{"compound": "unfunctionalized (10-10) face of ZnO in the wurtzite structure", "system": "Cl atom (bonded to Mo) of intact adsorbed MoO2Cl2, coverage 0.75 per nm²", "method": "r2SCAN on r2SCAN+rVV10 geometries", "remark": "partly dissociated, with a bond stretched by over 18%; at best metastable, as a reacted form is lower; less sure, as electrons probably drifted into a level that the hole pulls down", "Q_Bader of Cl (final state, incl. core-hole charge) [e]": 0.12, "screening electrons gained by the adsorbate with the core hole (Bader count, which overstates charge transfer)": 0.31}
{"compound": "a shorted capacitor of wurtzite Al0.67Sc0.33N (0001) between Ti-ended TiN(111) electrodes", "system": "8 cation planes thick, ordered alloy with zigzag chains of the rarer cation, rock-salt TiN strained to fit the film, abrupt single-domain model, with 1 N removed and 1 O added for each outermost cation at its top interface, at the bottom electrode", "method": "PBEsol on r2SCAN+rVV10 geometries", "remark": "the same calculation in r2SCAN+rVV10 missed its lab check; the electrode is strained by up to 5.6%; a band edge is near the Fermi level in r2SCAN+rVV10, so carriers may spill into the film; includes any change in the interface's bonding", "ferroelectric modulation of the electron barrier height (polarisation away from minus towards the electrode) [eV]": -1.16}
{"compound": "SnSSe (S-Sn-Se from the bottom) on HfSe2 bilayer with the HfSe2 layer on AbC and the SnSSe layer on BcA sites", "system": "sites lettered from the bottom, anions in capitals, strained to a common lattice", "method": "rev-vdW-DF2", "remark": "not checked against measurements", "valence band edge referenced to the upper vacuum level [eV]": -5.505, "CBM vs. vacuum (top surface) [eV]": -5.352}
{"compound": "2-atom Mn cluster on TiN(111) terminated by a complete O layer at the positions of the next N layer", "system": "lowest form found, unreacted with the surface", "method": "RPBE", "remark": "the same calculation in r2SCAN+rVV10 missed its lab check; an idealized termination", "binding energy per atom relative to isolated adatoms (positive = bound) [eV]": -0.18, "energy cost of splitting off one atom as an isolated adatom [eV]": -0.36, "mean adsorption energy per atom relative to free atoms (positive = exothermic) [eV]": 1.90}
{"compound": "cobalt", "space_group": "#225", "system": "P–vacancy complex, ferromagnetic, P next to 12 Co", "method": "RPBE", "net Bader charge of phosphorus [e]": -0.55, "Bader atomic volume of phosphorus [Å³]": 14.1, "atomic magnetic moment of phosphorus [Bohr magnetons]": 0.00, "change in total magnetic moment relative to the perfect crystal [Bohr magnetons]": -3.8}
{"compound": "zinc sulfide", "space_group": "#186", "system": "wurtzite structure, in tension along [10-10], other stresses relaxed", "method": "r2SCAN", "bond distance r_Zn–S (bond with the largest elongation, ε_tensile = 12.5%) [Å]": 2.492, "bond distance r_Zn–S (bond with the largest elongation, ε_tensile = 15%) [Å]": 2.554, "bond distance r_Zn–S (bond with the largest elongation, ε_tensile = 15.4%) [Å]": 2.573, "bond distance r_Zn–S (bond with the largest elongation, ε_tensile = 15.8%) [Å]": 2.592, "bond distance r_Zn–S (bond with the largest elongation, ε_tensile = 17.5%) [Å]": 2.676, "bond distance r_Zn–S (bond with the largest elongation, ε_tensile = 20%) [Å]": 3.053}
{"compound": "molybdenum", "space_group": "#229", "system": "pair of substitutional silicon (replacing molybdenum) and interstitial hydrogen atoms, 108-site supercell, 1.83 Å apart, sharing 2 host neighbours, H beside 3 Mo", "method": "PBEsol on rescaled r2SCAN geometries", "remark": "not checked against measurements", "binding energy Eb (positive values indicate an attractive interaction) [eV]": -0.142}
{"compound": "H abstraction from HCOOH* forming HCOO* and H* on Ir(111) functionalized with 1.9 acac per nm²", "system": "1.61 nm² cell, acac: acetylacetonate", "method": "r2SCAN+rVV10//rev-vdW-DF2", "remark": "the same calculation in rev-vdW-DF2 missed its lab check on clean surfaces' barriers; the clean surface's cell may differ in width", "ΔΔE_TS (covered − clean, each vs. gas phase) [eV]": 0.01}
{"compound": "interstitial O near the interfaces of HfO2 over SiO2 on Si(001)", "system": "0.9 Å into the amorphous HfO2 from interface 2, the first interface of SiO2 with HfO2, bonded to 1 Hf + 1 O + 1 Si at charge 0, bonded to 1 Hf + 2 Si at charge -2", "method": "HSE06", "remark": "one site in one model; shallow levels aren't counted; includes a wider rearrangement of the stack; the defect moves or rebonds away from this site; its depth differs with its charge", "defect charge stable across the Si bandgap [e]": -2}
{"compound": "Sr:HfO2 in the antipolar Pbca phase, 6.25 cation% Sr, with compensating V_O on 3.12% of O sites", "system": "clamped to the polar phase's (111) plane at +2% biaxial strain, in its own lowest orientation, one quasi-random Hf30Sr2O62 cell", "method": "LDA", "remark": "not checked against measurements; the polar phase is strongly distorted", "energy relative to the polar orthorhombic Pca2_1 film [meV per formula unit]": -8.3}
{"compound": "amorphous GaZnO_x (Ga/Zn = 5/1)", "system": "O atom (bonded to 2 Ga; to 3 Ga without the defect; 3.70 Å from the defect) at interstitial H (charge -1; as a hydroxyl; nearest metals Ga at 2.4 Å, Ga at 2.5 Å, Ga at 2.5 Å, Ga at 2.6 Å and Zn at 2.6 Å)", "method": "LAK on r2SCAN geometries", "remark": "such values missed their lab check; a learned potential made the glass; metals trap two of the electrons; includes a lasting rearrangement of the glass", "¹⁷O quadrupole coupling C_Q (eQV_zz/h) [MHz]": -6.00}
{"compound": "splitting of chemisorbed SiClI2 into adsorbed SiI2 and a chlorine adatom on Si-terminated Mo5Si3(110)", "method": "harmonic transition-state theory on rev-vdW-DF2", "remark": "this method missed its lab check on barriers", "log10 k_fwd (s⁻¹) at 200 °C": 6.5, "log10 k_fwd (s⁻¹) at 300 °C": 7.6, "log10 k_fwd (s⁻¹) at 400 °C": 8.3, "log10 of the reverse reaction rate per site in s⁻¹ at unit coverages and 300 °C": 1.7}
{"compound": "AlN(10-10), with one NH2 on each top Al and one H on each top N", "system": "band of the antisymmetric N-H stretch of weakly hydrogen-bonded NH2 bonded to Al (3 modes per cell) at the reacting site before the step N-H* + Hf(NEtMe)4 → N-Hf(NEtMe)3* + HNEtMe, 0.9 nm² cell", "method": "r2SCAN+rVV10", "remark": "not checked against measurements", "per-cell infrared absorption intensity for light polarized normal to the surface [km/mol]": 0.9}
{"compound": "Al1 C1 Ti2", "space_group": "#194", "system": "F interstitial defect (F_i), under 1 bar of F2, if no compound forms", "method": "RPBE on rescaled r2SCAN geometries", "remark": "not checked against measurements; beyond the dilute limit, so only a formal value", "log10 of the fluorine solubility (atoms per host atom) at 100 °C": 30.2, "log10 of the fluorine solubility (atoms per host atom) at 400 °C": 14.8, "log10 of the fluorine solubility (atoms per host atom) at 800 °C": 7.8}
{"compound": "wurtzite GaN", "space_group": "P63mc", "system": "Fe on Ga's site next to Ge on Ga's site, charge 0, spin 2, about C1 symmetry, nucleus: Ga with 4 N at 1.94 to 1.95 Å, 3.22 Å from the atom with the most spin", "method": "HSE06", "remark": "the isotropic part lacks core polarization", "gallium-69 hyperfine parameter along the principal axis of weakest coupling [MHz]": 5.38, "gallium-69 hyperfine parameter along the principal axis of second-strongest coupling [MHz]": 6.16, "⁶⁹Ga principal hyperfine coupling constant (largest in magnitude) [MHz]": 7.45}
{"compound": "4-layer GaSe with stacking sequence AbbA-BccB-CaaC-AccA", "system": "sites lettered from the bottom, anions in capitals", "method": "optB86b-vdW", "remark": "not checked against measurements", "calculated band gap Eg [eV]": 1.11}